DFT results

| Crystal | Symmetry | Method | Remark | Result |
|---|---|---|---|---|
| Y3InN4 (yttrium indium nitride) | Pm-3m, cubic | r2SCAN | - | highest zone-centre vibration of the computed cell 447.8 cm⁻¹; energy of mixing from YN and InN in the Fm-3m structure 27.35 meV/atom |
| Ga2Al2P3N | Fmm2, orthorhombic | PBE | - | highest zone-centre vibration of the computed cell 600.1 cm⁻¹; energy of mixing from GaAlP2 and GaAlN2 in the P-4m2 structure 102.0 meV/atom |
| Si3Ge5 | P-43m | r2SCAN | - | highest zone-centre vibration of the computed cell 410.8 cm⁻¹ |
| diamond cubic Si | Fd-3m | PBEsol | - | highest zone-centre vibration of the computed cell 508.9 cm⁻¹ |
| Si5C3 | P-43m, cubic | PBEsol | - | highest zone-centre vibration of the computed cell 674.9 cm⁻¹; energy of mixing from Si and C in the Fd-3m structure 170.9 meV/atom |
| zircon-type hafnium silicate | - | PBE | - | highest zone-centre vibration of the computed cell 993.2 cm⁻¹ |
| ordered Al0.75In0.25As | P-43m, cubic | vdW-DF-C09 | - | highest zone-centre vibration of the computed cell 364.4 cm⁻¹ |
| Y2ScInF12 (yttrium scandium indium fluoride) | I-42m, tetragonal | SevenNet-l3i5+D3(BJ) (machine-learned potential) | - | highest zone-centre vibration of the computed cell 664.8 cm⁻¹ |
| ScInGa2Al4O12 | Pm, monoclinic | MACE-MPA-0 (machine-learned potential) | - | highest zone-centre vibration of the computed cell 794.5 cm⁻¹; energy of mixing from ScGaAl2O6 and InGaAl2O6 in the Pm structure -0.111 meV/atom |
| CsCl-type LiAg | Pm-3m, cubic | PBE | - | highest zone-centre vibration of the computed cell 336.6 cm⁻¹ |
| ordered InSb0.25As0.75 | P-43m, cubic | PET-MAD-S 1.6 (machine-learned potential) | - | highest zone-centre vibration of the computed cell 202.1 cm⁻¹; energy of mixing from InAs and InSb in the F-43m structure 19.90 meV/atom |
| Na3LiCl4 | Pm-3m | rev-vdW-DF2 | doubtful | highest zone-centre vibration of the computed cell 231.5 cm⁻¹ |